According to SOGGA, Ac<sub>2</sub>MgO<sub>4</sub>(100) in I4/mmm (3.9 Å thick layer) has an E<sub>vac</sub> − E<sub>VBM</sub> of 4.1 eV.

At the HSE06 level, GeHfO<sub>8</sub>Sn<sub>2</sub>(010) in Cmmm (10.0 Å thick layer) shows an E<sub>vac</sub> − E<sub>VBM</sub> of 8.3 eV.

At the r2SCAN level, ClSbSr<sub>4</sub>Te<sub>2</sub>(100) in I4/mmm (6.5 Å thick layer) shows an E<sub>vac</sub> − E<sub>VBM</sub> of 4.0 eV.

According to PBEsol, AsLa<sub>2</sub>P(11-20) in R-3m (8.5 Å thick layer) has an E<sub>vac</sub> − E<sub>VBM</sub> of 3.4 eV.

At the MGGAC level, an atomically thin sheet of Hf<sub>2</sub>S<sub>3</sub>Se in P2<sub>1</sub>/m (thickness of 2 layers) shows an E<sub>vac</sub> − E<sub>VBM</sub> of 6.7 eV.

According to HSE06, BaCd<sub>2</sub>Cs<sub>2</sub>Se<sub>4</sub>(010) in C2/m (8.9 Å thick layer) has an E<sub>vac</sub> − E<sub>VBM</sub> of 4.5 eV.

At the HSE06 level, CdGa<sub>2</sub>GeO<sub>6</sub>(001) in C2/c (7.9 Å thick layer) shows an E<sub>vac</sub> − E<sub>VBM</sub> of 7.6 eV.

According to LDA, I<sub>5</sub>In<sub>4</sub>Rb(110) in I4/m (7.7 Å thick layer) has an E<sub>vac</sub> − E<sub>VBM</sub> of 5.3 eV.

According to r2SCAN, CaNiO<sub>3</sub>(11-20) in R-3c (10.6 Å thick layer) has an E<sub>vac</sub> − E<sub>VBM</sub> of 6.5 eV.

According to HSE06, Ga<sub>2</sub>SSi(110) in I-42d (5.9 Å thick layer) has an E<sub>vac</sub> − E<sub>VBM</sub> of 5.4 eV.

According to r²SCAN+rVV10+SOC, CdPb<sub>2</sub>Se<sub>2</sub>Te(010) in Immm (9.1 Å thick layer) has an E<sub>vac</sub> − E<sub>VBM</sub> of 4.5 eV.

At the optPBE-vdW level, CaCl<sub>6</sub>CsSb(11-20) in P312 (3.5 Å thick layer) shows an E<sub>vac</sub> − E<sub>VBM</sub> of 6.8 eV.

According to r2SCAN, BeTe<sub>2</sub>Zn(010) in Pmc2<sub>1</sub> (21.4 Å thick layer) has an E<sub>vac</sub> − E<sub>VBM</sub> of 5.3 eV.

According to LDA, Cu<sub>2</sub>Se<sub>4</sub>SnTl<sub>2</sub>(110) in Fmm2 (16.0 Å thick layer) has an E<sub>vac</sub> − E<sub>VBM</sub> of 5.3 eV.

According to HSE06, CdMgTe<sub>2</sub>(010) in C2/m (4.2 Å thick layer) has an E<sub>vac</sub> − E<sub>VBM</sub> of 5.4 eV.

According to r2SCAN, Cs<sub>2</sub>H<sub>6</sub>Si(11-20) in P-3m1 (5.7 Å thick layer) has an E<sub>vac</sub> − E<sub>VBM</sub> of 3.5 eV.

According to TPSS, the (001) surface of rock-salt AgCl in Fm-3m (13.6 Å film) has an E<sub>vac</sub> − E<sub>VBM</sub> of 5.4 eV. Experimentally, AgCl (Fm-3m) has an ionisation energy of 6 eV (photoemission threshold).

According to optB88-vdW, the (11-20) surface of Cs4ZnAs2 in R-3m (15.4 Å film) has an E<sub>vac</sub> − E<sub>VBM</sub> of 1.9 eV.

According to HSE06, Pb<sub>2</sub>SSe<sub>2</sub>Sn(010) in Imm2 (12.0 Å thick layer) has an E<sub>vac</sub> − E<sub>VBM</sub> of 4.7 eV.

At the vdW-DF3-opt2 level, the (100) surface of MgAg2GeS4 in I-4 (8.5 Å film) shows an E<sub>vac</sub> − E<sub>VBM</sub> of 6.2 eV.

According to PBEsol, the (001) surface of theta-Al2O3 in C2/m (10.9 Å film) has an E<sub>vac</sub> − E<sub>VBM</sub> of 6.6 eV.

At the r2SCAN level, BrCaI<sub>2</sub>K(010) in P2<sub>1</sub>/m (9.1 Å thick layer) shows an E<sub>vac</sub> − E<sub>VBM</sub> of 6.4 eV.

At the HSE06 level, an atomically thin sheet of S<sub>7</sub>SeZr<sub>4</sub> shows an E<sub>vac</sub> − E<sub>VBM</sub> of 6.9 eV.

According to rVV10, a sheet of WMoS3Se in Cm (1 layer) (remark: doubtful) has an E<sub>vac</sub> − E<sub>VBM</sub> of 6.0 eV.

According to HISS, the neutral Te vacancy (V<sub>Te</sub>) (3-fold site) in a sheet of Sb<sub>2</sub>Te<sub>5</sub> (35-atom supercell) (remark: doubtful) has an E<sub>vac</sub> − E<sub>VBM</sub> of 5.1 eV.

At the r2SCAN level, Ag<sub>2</sub>NaSe<sub>2</sub>Tl(11-20) in P-3m1 (6.7 Å thick layer) shows an E<sub>vac</sub> − E<sub>VBM</sub> of 5.0 eV.

At the PBEsol level, AlCsTe<sub>2</sub>(001) in C2/c (11.9 Å thick layer) shows an E<sub>vac</sub> − E<sub>VBM</sub> of 4.9 eV.

At the r²SCAN+SOC level, the (10-10) surface of Rb2NaP in P63/mmc (4.6 Å film) shows an E<sub>vac</sub> − E<sub>VBM</sub> of 1.6 eV.

At the HSE06 level, CdSe<sub>2</sub>Zn(100) in Pmn2<sub>1</sub> (4.1 Å thick layer) shows an E<sub>vac</sub> − E<sub>VBM</sub> of 6.6 eV.

At the LDA level, Pb<sub>5</sub>Se<sub>2</sub>Te<sub>3</sub>(100) in Immm (4.4 Å thick layer) (remark: doubtful: the cells may differ in a second way, such as a distortion that only some of them made, so their differences needn't come from the stated change) shows an E<sub>vac</sub> − E<sub>VBM</sub> of 4.8 eV.

At the LDA level, a sheet of Cu2SnBr6 in R-3 (2 layers) shows an E<sub>vac</sub> − E<sub>VBM</sub> of 6.1 eV.

At the PBEsol level, CdO<sub>2</sub>Zn(100) in Pna2<sub>1</sub> (14.7 Å thick layer) shows an E<sub>vac</sub> − E<sub>VBM</sub> of 5.6 eV.